First-principles data

At the r2SCAN+rVV10 level, Ba2 I1 O4 P1 in P2_1/c shows a cell volume per atom of 21.9 Å³ per atom.